Calculated properties

PBEsol (partly with r2SCAN force constants) + T-matrix and Boltzmann transport gives P on B's site in BN (F-43m) (charge +2, no free-carrier scattering, 1e20 defects/cm³) (remark: the same calculation in r2SCAN missed its lab check on dopants that give free carriers) a lattice thermal conductivity at 300 K with defect scattering from the mass difference only of 517 W/m-K. DFT-PBEsol gives t-HfO2 (space group P42/nmc) co-doped with 12.5% Gd and 6.25% Ce on cation sites plus 3.12% compensating V_O per O site (σ = 0, single SQS configuration, Hf26Gd4Ce2O62) (remark: not checked against measurements; the tetragonal cell is distorted, and is tetragonal only on average; 4f levels left out) a calculated band-gap energy (counting any defect levels) of 1.8 eV. ωB97M-V/SMD//B3LYP-D4 with 12 explicit outer waters gives the aqueous equilibrium [Pt(H2O)4]²⁺ + C2H2N3⁻ ⇌ [Pt(C2H3N3)(OH)(H2O)2]⁺ + H2O (ligand, in any protonation state: 1,2,4-triazole) (remark: this method missed its lab check; the method's mean absolute error on like measurements is 1.8 log units) a log10 K_assoc at T = 25 °C of 17.5 and a standard reaction Gibbs energy at 25 °C of -100.0 kJ/mol. PBEsol (partly with r2SCAN force constants) + T-matrix and Boltzmann transport predicts that Se_N in beta-silicon nitride (N 2c site on the threefold axis, +1 charge state, free-carrier scattering neglected, directionally averaged) (remark: the same calculation in r2SCAN missed its lab check on dopants that give free carriers; the defect's scattering is probably a little low; this method makes the pure crystal's conductivity far too high) has a 300 K lattice thermal conductivity at a defect density of 1E17 cm-3 of 162 W/m-K, a lattice component of the thermal conductivity at 300 K with 1 × 10¹⁸ defects per cm³ of 158 W/m-K, a k_L (300 K, defect conc. 1e19 cm⁻³) of 133 W/m-K, a phononic thermal conductivity at 300 K with 1 × 10²⁰ defects per cubic centimeter of 71.7 W/m-K and a lattice part of the thermal conductivity at 300 K with 1 × 10²¹ defects per cm³ of 25.0 W/m-K. optB88-vdW//rev-vdW-DF2 predicts that the loss of one O atom from adsorbed HCO to the Ru(10-11) surface, leaving CH* and O* (remark: the same calculation in rev-vdW-DF2 missed its lab check) has an E_a from the adsorbed reactant of 0.56 eV. DFT-PBEsol gives Ruddlesden-Popper Sr4Ti3O10 with 1 Sr replaced by La and 1 Ti replaced by Al per 2 formula units (lowest arrangement found, stress-free, space group C2, the ideal Ruddlesden-Popper cell's axes a ≤ b) (remark: the same calculation in r2SCAN+rVV10 missed its lab check; the soft mode is very sensitive to the pseudopotentials; its symmetry isn't settled) a frequency of the soft mode polarized along a of 22 1/cm, a soft-mode frequency along the b axis of 22 1/cm, a soft-mode frequency ω_s in the c direction of 189 1/cm, an a-axis soft-mode contribution normalized to the a-axis ionic dielectric constant of 0.68, a relative weight of the soft mode in the phonon part of the permittivity (E ∥ b) of 0.12 and a relative contribution of the soft mode to the lattice dielectric constant along c of 0.19. ωB97M-V//ωB97X-D3(BJ) predicts that the gas-phase dissociative ionization e⁻ + AsO2F → AsOF + O⁺ + 2 e⁻ (remark: not checked against measurements) has a thermochemical reaction threshold ΔE(0 K) of 16.27 eV. r2SCAN+rVV10 on rev-vdW-DF2 geometries predicts that an ordered monolayer of the thiol C2H6S (R-SH → RS* + ½ H2, R = ethyl) on unmodified cobalt (0001) (packing density 5.44 molecules/nm², 2 per supercell) (remark: not checked against measurements; uncertain by about 0.2 μB) has a Δμ_spin of the ferromagnetic slab (coated − uncoated) of 0.0 μB per molecule.